Simulation summary

Q: What does r²SCAN give for Cu2NiSbS4 (space group I-42m)?
A: The largest spin magnetic moment in an atom-centered sphere is 0.87 Bohr magnetons.

Task: estimate the r²SCAN result for Sc5CoNi4 (space group P4/mmm).
Answer: largest spin magnetic moment in an atom-centered sphere 1.28 Bohr magnetons